{"formula": "dissociation of adsorbed PH into adsorbed H and P on the Ni-terminated δ-Ni₂Si(100) surface (lattice parameters b < a < c)", "xc": "rev-vdW-DF2", "remark": "not checked against measurements; the surface itself rearranges", "reaction energy (each species adsorbed separately) [eV]": -0.37}
{"formula": "gaseous HfF(NMe2)2", "case": "name: bis(dimethylamido)fluorohafnium", "xc": "PBE0-D3(BJ)//ωB97X-D3(BJ)", "remark": "not checked against measurements", "vertical ionization energy [eV]": 6.18, "adiabatic ionization energy [eV]": 5.98, "vertical electron affinity [eV]": 0.27, "adiabatic electron affinity [eV]": 0.29, "anion vertical detachment energy [eV]": 0.41}